When the neutral B vacancy (site 1 of 2) in Li4Pt3Pd3B2 [P2_1, No. 4] (24 atoms/cell) is calculated with PBEsol, the mean outward shift of the defect site's first shell of neighbours is -0.097 Å and the largest shift of a host atom is 0.316 Å. When neutral antisite In on the Li sublattice in InLiO [P4/mmm, No. 123] (24 atoms/cell) is calculated with PBEsol, the mean outward shift of the defect site's first shell of neighbours is 0.021 Å and the largest shift of a host atom is 0.084 Å. We ran r²SCAN on the neutral Ge vacancy (site 1 of 2) in ordered Ge0.375Si0.625 [Amm2, No. 38] (32 atoms/cell) and found that its mean outward shift of the defect site's first shell of neighbours is -0.226 Å and its largest shift of a host atom is 0.263 Å. We ran PBE on a neutral Si-on-Ge antisite (site 5 of 8) in SnSi3Ge4 [P3m1] (48-atom cell) and found that its mean outward shift of the defect site's first shell of neighbours is -0.048 Å and its largest shift of a host atom is 0.050 Å. When the neutral Sn vacancy in ordered Sn0.5Si0.5O2 [P-42_1m, No. 113] (24 atoms/cell) is calculated with r²SCAN, the mean outward shift of the defect site's first shell of neighbours is 0.075 Å and the largest shift of a host atom is 0.110 Å. When the neutral Ti vacancy (site 2 of 2) in ordered Zr0.25Ti0.75O2 [C222, No. 21] (36 atoms/cell) is calculated with PBEsol, the mean outward shift of the defect site's first shell of neighbours is 0.229 Å and the largest shift of a host atom is 0.592 Å. We ran PBE on the neutral Sc vacancy in ScNbB2 [Pmn2_1, No. 31] (32 atoms/cell) and found that its mean outward shift of the defect site's first shell of neighbours is 0.050 Å and its largest shift of a host atom is 0.124 Å. When the neutral As vacancy (site 1 of 8) in ordered Ga0.5Al0.5As [Cm, No. 8] (32 atoms/cell) is calculated with PBEsol, the mean outward shift of the defect site's first shell of neighbours is -0.186 Å and the largest shift of a host atom is 0.553 Å.